Computed values

Task: estimate the DFT (r2SCAN) result for neutral antisite bismuth on the iodine sublattice (BiI) in a sheet of Bi2O2BrI (calculated in a cell of 24 atoms) (remark: doubtful).
Answer: work function 5.71 eV

Task: estimate the DFT (PBEsol) result for a (001) film of In2Se (about 9 Å thick, with Li for the outermost In).
Answer: work function 2.66 eV

Task: estimate the DFT (r2SCAN) result for the (11-20) surface of RuPt [R-3m] (6.8 Å film).
Answer: work function 4.91 eV

Q: What does TASK give for a thin film exposing the (10-10) face of cadmium(II) oxide (CdO) (thickness of about 13 Å, with substitution of the outermost O by Se)?
A: The work function is 4.94 eV.

Q: What does vdW-DF3-opt2 give for a two-dimensional (2D) nanosheet of Hf3TiTe8 [R-3m, No. 166] (layer count 3)?
A: The work function is 5.07 eV.

Q: What does hybrid DFT (HSE06) give for Ba2SrZn2Ga2(11-20) surface [R-3m, No. 166] (d_slab = 6.7 Å)?
A: The work function is 2.67 eV.

Task: estimate the DFT (PBEsol) result for a thin film exposing the (10-10) face of Sc3Ru2NiSn3 (≈13-Å-thick layer with the outermost Sc substituted by Lu, indices in the ordered crystal's lattice basis).
Answer: work function 3.77 eV

Task: estimate the r2SCAN+SOC result for Hf2WTiC4(11-20) surface [R3m, No. 160] (d_slab = 7.9 Å).
Answer: work function 3.75 eV

Task: estimate the r2SCAN+rVV10 result for CaNi4Ge6(001) surface [I-42m, No. 121] (d_slab = 13.1 Å).
Answer: work function 4.48 eV

Task: estimate the WC result for HfZrN2(010) surface [C2/m, No. 12] (d_slab = 4.7 Å).
Answer: work function 3.65 eV

Q: What does hybrid DFT (HSE06) give for Ta5W(010) surface [Cmmm, No. 65] (d_slab = 6.9 Å)?
A: The work function is 4.95 eV.

Q: What does vdW-DF3-opt2 give for CaZnGe(11-20) surface [P-6m2, No. 187] (d_slab = 4.2 Å)?
A: The work function is 3.56 eV.